Calculated properties

Calculations on Ga6AlInP8 [Pm] (+0.8% uniaxial strain along [010]) with HSE06@PBE yield a theoretical E$_{g}$^dir of 2.108 eV.
With r2SCAN meta-GGA, we obtain for PdRuGe$_{2}$ [P2$_{1}$, no. 4] (remark: doubtful: it includes the strain energy of another functional's geometry) an E$_{f}$ of -0.28 eV atom⁻¹.
With DFT (PBEsol), we obtain for cubic perovskite NbSrO$_{3}$ a bulk modulus K of 189 GPa.
Calculations on zinc-blende Sn$_{0.5}$Ge$_{0.5}$ (-1.5% biaxial (110) strain at constant perpendicular cell length) with LAK yield a near-Fermi-level density of states (DOS, window half-width ≈ 0.2 eV) of 0.006 states/eV per atom.